LDA predicts that SnHg<sub>2</sub>Zn<sub>2</sub>S<sub>5</sub> (#20) (remark: doubtful: the gap is so narrow that the bands may be inverted) has a mean electron mass of 0.49 electron masses.
LAK gives LaSn2TaO6 (R-3) a mean electron mass of 0.51 electron masses.
PBEsol predicts that Ba<sub>3</sub>Sc<sub>2</sub>Cu<sub>2</sub>O<sub>5</sub>S<sub>2</sub> (#139) ((110)-plane biaxial strain: -1%) has a mean electron mass of 0.46 electron masses.
AK13 gives Cd5OTe4 (I-4m2) a mean electron mass of 0.15 electron masses.
GLLB-SC predicts that H<sub>3</sub>PS<sub>4</sub> (#8) has a mean electron mass of 1.50 electron masses.
HISS predicts that SiH2Br2 (C2/c) has a mean electron mass of 0.77 electron masses.
WC gives K<sub>2</sub>TiBr<sub>4</sub>I<sub>2</sub> (#12) (6 GPa) (remark: doubtful) a mean electron mass of 0.98 electron masses.
r2SCAN predicts that YInPb2O7 (Imma) has a mean electron mass of 0.20 electron masses.